Formula & Space group & Functional & Result & observed \\
\hline
MoTe3O12 & P-1, No. 2 & r2SCAN+rVV10 & density 6.04 g/cm³; energy above competing phases 25 meV/atom; cohesive energy 4.24 eV/atom & - \\
HfPd3In2 & P4/mmm, No. 123 & DFT-r2SCAN & density 11.27 g/cm³; energy above competing phases 53 meV/atom; cohesive energy 4.55 eV/atom; states at Fermi level 0.25 per eV per atom & - \\
Sc2Ti2V3Mo5B8C4 & Amm2, No. 38 & DFT-PBEsol & density 6.44 g/cm³; energy above competing phases 16 meV/atom; states at Fermi level 0.46 per eV per atom & - \\
LaCuO3 & R-3c & r2SCAN+U & density 7.21 g/cm³; energy above competing phases 14 meV/atom & - \\
magnetoplumbite-type SrGa6Al6O19 & - & DFT-r2SCAN & density 5.14 g/cm³; energy above competing phases 6 meV/atom; cohesive energy 5.71 eV/atom & - \\
Ti3Ta5C4 & P2_1, No. 4 & DFT-r2SCAN & density 11.22 g/cm³; energy above competing phases 24 meV/atom; cohesive energy 7.73 eV/atom; states at Fermi level 0.50 per eV per atom & - \\
PbHfO4 & P2/c, No. 13 & DFT-r2SCAN & density 9.57 g/cm³; energy above competing phases 27 meV/atom; cohesive energy 5.78 eV/atom & - \\
BeZnGa4SnGeP8 & Pmn2_1, No. 31 & DFT-r2SCAN & density 4.09 g/cm³; energy above competing phases 23 meV/atom; cohesive energy 3.57 eV/atom & - \\
YCo2Si2 & I4/mmm & DFT-r2SCAN & density 6.05 g/cm³; energy above competing phases -96 meV/atom; cohesive energy 5.34 eV/atom; states at Fermi level 0.42 per eV per atom & - \\
Rb2CaHf3O8 & R-3m & DFT-r2SCAN & density 5.93 g/cm³; energy above competing phases 61 meV/atom; cohesive energy 6.47 eV/atom & - \\
Ca2Bi2O7 & P3121 & DFT-r2SCAN & density 6.54 g/cm³; energy above competing phases -24 meV/atom; cohesive energy 4.47 eV/atom & - \\
NaTa6C6F2 & P-4m2, No. 115 & DFT-r2SCAN & density 11.33 g/cm³; energy above competing phases 70 meV/atom; cohesive energy 7.57 eV/atom; states at Fermi level 0.19 per eV per atom & - \\
Hf2ZrAlC2 & P6_3/mmc, No. 194 & DFT-r2SCAN & density 8.91 g/cm³; energy above competing phases 35 meV/atom; cohesive energy 7.08 eV/atom; states at Fermi level 0.23 per eV per atom & - \\
ZnInNS & Pca21 & DFT-r2SCAN & density 5.40 g/cm³; energy above competing phases 31 meV/atom; cohesive energy 3.41 eV/atom & - \\
Hg4Al6Te13 & I-43m, No. 217 & r2SCAN+rVV10 & density 5.07 g/cm³; energy above competing phases 194 meV/atom; cohesive energy 2.76 eV/atom & - \\
Hf3CP & Cmcm, No. 63 & DFT-r2SCAN & density 12.10 g/cm³; energy above competing phases -23 meV/atom; cohesive energy 7.15 eV/atom; states at Fermi level 0.34 per eV per atom & - \\
NaSr2CuTi2Ta2O12 & P4_2/n, No. 86 & DFT-r2SCAN & density 6.49 g/cm³; energy above competing phases 71 meV/atom; cohesive energy 6.38 eV/atom & - \\
YBiHf2O8 & P2, No. 3 & DFT-r2SCAN & density 8.36 g/cm³; cohesive energy 6.45 eV/atom & - \\
Hf6CuSn2 & P-62m, No. 189 & r2SCAN+rVV10 & density 12.24 g/cm³; energy above competing phases -9 meV/atom; cohesive energy 6.03 eV/atom; states at Fermi level 0.69 per eV per atom & - \\
HfO & P-62m, No. 189 & DFT-r2SCAN & density 12.98 g/cm³; cohesive energy 7.39 eV/atom; states at Fermi level 0.009 per eV per atom & - \\
α-quartz SiO2 & P3_221, No. 154 & DFT-r2SCAN & density 2.63 g/cm³; energy above competing phases -390 meV/atom; cohesive energy 6.47 eV/atom & density 2.65 g/cm³ (β-quartz (low-temperature form, trigonal), 293 K), cohesive energy 6.41 eV per atom (α-quartz) \\
ZrCoNi2Be2 & Cmmm & DFT-r2SCAN & density 6.96 g/cm³; cohesive energy 4.94 eV/atom; states at Fermi level 0.366 per eV per atom & - \\
In3Sn4O12 & R3 & DFT-r2SCAN & density 7.17 g/cm³; energy above competing phases 82 meV/atom; cohesive energy 4.62 eV/atom; states at Fermi level 0.06 per eV per atom & - \\
TiTa3W4 & Im-3m & DFT-r2SCAN & density 16.59 g/cm³; cohesive energy 7.59 eV/atom; states at Fermi level 1.001 per eV per atom & - \\